Compound & Symmetry & Case & Theory & O off-centering distance d_off [Å] \\
\hline
wurtzite GaN & P6_3mc & O substitutional on N, charge +1 & DFT-r2SCAN & 0.00 \\